Computed values

Within r2SCAN, Mn on Sn's site in rutile SnO2 in P42/mnm (neutral, 3 unpaired electrons) is found to have an off-center displacement of Mn of 0.00 angstrom.